Simulation summary

At the level of a mean-field microkinetic model on rev-vdW-DF2 (worse than guessing on published processes), Co growth on Co(0001) by thermal ALD with Co(iPr-amd)2 and SiH(CH3)3 pulses, in that order (doses: 10 Pa for 2 s then 100 Pa for 10 s, with 5 s purges, iPr-amd: N,N'-diisopropylacetamidinate) (remark: this model missed its lab check; the precursor already loosens a ligand as it lands; the model has no sink for the precursor's carbon, so any that stays limits growth; saturation is unsure, as dense layers rebuild the surface; no growth of Co, with solid C favoured; that may be false, as this functional puts deposition too far uphill) shows a net Co growth per cycle (100 °C) of 0.00 atoms/nm², a net Co growth per cycle (200 °C) of 0.00 atoms/nm², a net Co growth per cycle (300 °C) of 0.00 atoms/nm² and a net Co growth per cycle (400 °C) of 0.00 atoms/nm².
According to a mean-field microkinetic model on rev-vdW-DF2 (worse than guessing on published processes), the thermal ALD cycle CoCl2 → purge → SiCl4 → purge → H2 → purge for CoSi2 on the Co/Si-terminated (110) surface of CoSi2 (doses: 10 Pa for 2 s then 100 Pa for 10 s then 100 Pa for 10 s, with 5 s purges) (remark: this model missed its lab check; growth may be false or begin too cold, as the functionals may put it too far downhill; growth from the precursor alone may be false; some by-products' volatility is assumed; self-limited growth, off the film's composition; growth may be false, as a reactant would probably just condense) has a net Co growth per cycle (100 °C) of 2.3 atoms/nm², a net Si growth per cycle (100 °C) of 0.00 atoms/nm², a net Co growth per cycle (200 °C) of 0.90 atoms/nm² and a net Si growth per cycle (200 °C) of 0.00 atoms/nm².